First-principles data

At the DFT-r2SCAN level, orthorhombic MoTi₂Ge₂Si₄ (#21) (biaxially strained by +0.75% in the (100) plane) shows a density of states within about 0.2 eV of the Fermi level of 0.293 states/eV per atom, an energy relative to the unstrained cell of 2.006 meV/atom and a mean in-plane stress, positive in tension of 2.979 GPa.

At the PBEsol+D3 level, tetragonal Sn₂GeSiN₄ (#82) shows a density of states within about 0.2 eV of the Fermi level of 0.082 states/eV per atom.

At the BLYP level, rhombohedral InAu₃Mg₄ (#166) shows a density of states within about 0.2 eV of the Fermi level of 0.299 states/eV per atom.

At the DFT-PBEsol level, tetragonal Sc₄Sb₂PSe (#123) shows a density of states within about 0.2 eV of the Fermi level of 0.276 states/eV per atom, a shear modulus (Hill average) of 48.69 GPa, a Young's modulus (Hill average) of 122.1 GPa, an elastic constant C11 of 193.5 GPa, an elastic constant C12 of 26.44 GPa and an elastic constant C13 of 27.76 GPa.

At the DFT-HSE06 level, monoclinic InGa₂Ni₆ (#12) shows a density of states within about 0.2 eV of the Fermi level of 0.412 states/eV per atom.

According to OFR2, CaNiO2 (P4/mmm) (at 4 GPa) has a density of states within about 0.2 eV of the Fermi level of 0.502 states/eV per atom, a mean Fermi velocity of 2.467 10⁵ m/s, a spin polarisation near the Fermi level of -54.55 % and a largest spin moment on one atom of 0.309 μB.

At the DFT-PBEsol level, hexagonal PdZr₆Se₂ (#189) (P = 15 GPa) shows a density of states within about 0.2 eV of the Fermi level of 0.543 states/eV per atom.

According to r2SCAN+rVV10, monoclinic WOCl₂ (#12) (P = 6 GPa) has a density of states within about 0.2 eV of the Fermi level of 0.225 states/eV per atom.

According to LAK, Ca3LaTe4 (Cmmm) has a density of states within about 0.2 eV of the Fermi level of 0.314 states/eV per atom.

According to SG4, rhombohedral Y₃C (#166) has a density of states within about 0.2 eV of the Fermi level of 1.078 states/eV per atom and a mean Fermi velocity of 1.916 10⁵ m/s.

At the HISS level, Zr2O (P42/mnm) shows a density of states within about 0.2 eV of the Fermi level of 0.344 states/eV per atom.

At the DFT (LDA) level, monoclinic SnSTe (#11) shows a density of states within about 0.2 eV of the Fermi level of 0.317 states/eV per atom and an energy relative to the P2/m structure of -22.58 meV/atom.